formula  case  theory  remark  E$_a$ of defect diffusion in charge state +2, 100–400 °C [eV]
an O vacancy in amorphous InGaZnO4 of low density (5.24 g/cm³)  mean over samples  DD-PBE0 + transition-state theory with r2SCAN prefactors  a learned potential made the glass; not checked against measurements  1.73